First-principles data

Compound; Symmetry; Theory; Reflectance at 450 nm [%]; Reflectance at 550 nm [%]; Reflectance at 633 nm [%]; Reflectance at 650 nm [%]
CaLa4P5; No. 71; r2SCAN+rVV10; 26; 27; 26; 27
PdGa5; No. 140; r2SCAN meta-GGA; 73; 73; 71; 71
SrAu6Ga; No. 166; r2SCAN meta-GGA; 60; 65; 65; 66
Sc6PtGa5; Cmmm; r2SCAN meta-GGA; 50; 54; 55; 55